Calculated properties

compound & space group & theory & result \\
\hline
weberite-type Ag$_{2}$CoGaF$_{7}$ & - & r2SCAN+U & mean Co spin magnetic moment including the spin polarization it induces 3 μB \\
Y4ZrCu5 & P4/mmm & r²SCAN & mean Zr spin magnetic moment including the spin polarization it induces 0.65 μB \\
Ti4NiGa3 & Pmm2 & r²SCAN & mean Ni spin magnetic moment including the spin polarization it induces 0.34 μB \\
Tl$_{2}$RuBr$_{2}$F$_{4}$ & P-1, no. 2 & r²SCAN & mean Ru spin magnetic moment including the spin polarization it induces 2 μB \\
CsRb$_{2}$TiCl$_{6}$ & Pmmn, no. 59 & r2SCAN+U+rVV10 & mean Ti spin magnetic moment including the spin polarization it induces 1 μB \\
RuPt$_{6}$Zn & P4/mmm, no. 123 & r²SCAN & mean Ru spin magnetic moment including the spin polarization it induces 2.03 μB \\
MnHfBr$_{6}$ & P-31c, no. 163 & r2SCAN+U+rVV10 & mean Mn spin magnetic moment including the spin polarization it induces 5 μB \\
KGdZnS3 & Cmcm & r2SCAN+rVV10 & mean Gd spin magnetic moment including the spin polarization it induces 7 μB \\